Simulation summary

Q: What does PET-OMat-S (machine-learned potential) give for the Ag_Li defect (site 1 of 2) in wurtz-kesterite SnZnLi₂Se₄ (1 of 8 replaced)?
A: The substitution energy is 1.8 eV.

Q: What does GGA-PBEsol give for an atomically thin sheet of GaIn₅TeSe₅ (remark: doubtful)?
A: The electron affinity is 4.3 eV.

Task: estimate the r2SCAN meta-GGA result for NiAl [P3m1].
Answer: density of states within about 0.4 eV of the Fermi level 0.626 states/eV per atom

Q: What does r2SCAN meta-GGA give for orthorhombic GaTi₃ [Pmmn, #59]?
A: The density of states within about 0.2 eV of the Fermi level is 0.765 states/eV per atom.